Calculated properties

* elementary step RuHCl₃* + H* → RuCl₃* + H₂* on Ru(0001): optB88-vdW//rev-vdW-DF2 (remark: the same calculation in rev-vdW-DF2 missed its lab check; only an estimate, as no saddle converged; further bonds break past the saddle) ΔE‡ from the separately adsorbed reactants 1.14 eV
* gaseous SiCl2I, name: dichloroiodosilyl radical: binary-encounter-Bethe (BEB) theory on Hartree-Fock orbitals with an ωB97M-V threshold (remark: not checked against measurements) total electron ionization cross section at 10 eV 0.192 Å², total electron ionization cross section at 12 eV 0.836 Å², total electron ionization cross section at 15 eV 2.65 Å², total electron ionization cross section at 20 eV 6.22 Å², total electron ionization cross section at 30 eV 10.6 Å², total electron ionization cross section at 50 eV 13.6 Å²